DFT results

yttrium aluminum nitride (YAl3N4) [No. 8], lithium interstitial, alloy with ordered site occupancies | DFT-HSE06 | r_min(Li–N), charge state q = +1: 2.07 angstrom
ordered Sc0.125Al0.875N [No. 8], substitutional lithium impurity at the scandium site, alloy with ordered site occupancies | DFT-HSE06 | r_min(Li–N), charge state q = -1: 1.94 angstrom | off-center displacement of Li (charge state -1): 0.11 angstrom
Si2CN4 [No. 41], substitutional lithium impurity at the carbon site | DFT-r2SCAN (remark: this charge state isn't settled) | r_min(Li–N), charge state q = +3: 2.08 angstrom | off-center displacement of Li (charge state +3): 3.17 angstrom | r_min(Li–N), charge state q = +2: 2.12 angstrom | off-center displacement of Li (charge state +2): 2.79 angstrom | r_min(Li–N), charge state q = +1: 2.13 angstrom | off-center displacement of Li (charge state +1): 2.76 angstrom